Calculated properties

Within r²SCAN, Al solute at the Σ13 (31-40)/[0001] symmetrical tilt grain boundary of hcp Ru (substituting on the most open Ru site, one solute atom per 0.83 nm²) (remark: this method missed its lab check) is found to have an E_seg vs. substitutional solute in bulk Ru (E_seg < 0: segregation favored) of -0.54 eV.